Simulation summary

strained cells' levels (r²SCAN, without spin-orbit coupling) gives Cd4TeS3 (I-42m) (temperature: 300, bands: hse06, carriers: electrons, doping: 19) a deformation potential constant E1 for electrons of 3.9 eV.

HSE06 predicts that PbLu2Se4 (Pnma) has a cell volume per atom of 27.0 Å³/atom.

r²SCAN, from the Fermi surface gives Pt3Cd2 (I4/mmm) an average plasma frequency ωp of 6.40 eV.

r2SCAN predicts that HfBi (Cmcm) has a formation energy per atom of -0.25 eV per atom.